Computed values

crystal & symmetry & theory & E_form [eV/atom] \\
\hline
Pb2AlBiO6 & I4/m & SevenNet-0 (machine-learned potential) & -1.44 \\